## cesium chloride (CsCl₂) (C2/m, No. 12)
HSE06 results
calculated band gap: 4.09 eV

## barium calcium molybdenum oxide (BaCaMo₄O₈) (Amm2, No. 38), +2.4% uniaxial strain along [001]
PET-OMat-S (machine-learned potential) results
remark: doubtful: it relaxed to a cell whose proportions differ from the given one's by over 8%
volume: 13.6 Å³/atom